DFT results

RPBE on rescaled rev-vdW-DF2 geometries gives a single Zr_Mo defect on a site 4.0 Å under the stepped (321) surface of Mo (remark: the same calculation in rev-vdW-DF2 missed its lab check on pure metals) an E_sub (Zr replacing Mo, solid Zr and Mo as references) of -0.15 eV.
BEEF-vdW on rescaled rev-vdW-DF2 geometries predicts that Cu-for-N substitution at one site 0.8 Å below the N-terminated epsilon-TaN(10-11) surface (Cu moves off-site on relaxation) (remark: the same calculation in rev-vdW-DF2 missed its lab check on pure metals) has an E_f(Cu_N) with μ_Cu from bulk Cu and μ_N = E(NH3, g) − 3/2 E(H2) of 1.75 eV and a segregation energy E_seg with respect to the same type of site at a depth of 4.8 Å (negative if this site is favoured) of -4.75 eV.
rev-vdW-DF2 predicts that Ni in place of one Si atom 4.5 Å below the Mo/Si-terminated tetragonal MoSi2(110) surface (remark: this method missed its lab check on pure metals) has an E_sub (Ni replacing Si, vs. solid Si and FM solid Ni) of 1.73 eV.
r2SCAN+rVV10 on rescaled rev-vdW-DF2 geometries predicts that Ta in place of one Ti atom 4.2 Å below the Si-terminated C49-TiSi2(021) surface (axes a < c < b) (remark: the same calculation in rev-vdW-DF2 missed its lab check on pure metals; the real surface would probably be partly covered by its own adatoms) has an E_sub (Ta replacing Ti, solid Ta and Ti as references) of 0.50 eV and a segregation energy E_seg with respect to the same type of site at a depth of 4.5 Å (negative if this site is favoured) of -0.07 eV.
RPBE on rescaled rev-vdW-DF2 geometries gives a single Ir_Ru defect on a site 0.8 Å under the stepped (10-15) surface of Ru (remark: the same calculation in rev-vdW-DF2 missed its lab check on pure metals) an E_sub (Ir replacing Ru, solid Ir and Ru as references) of -0.31 eV and a segregation energy E_seg with respect to the same type of site at a depth of 3.9 Å (negative if this site is favoured) of -0.10 eV.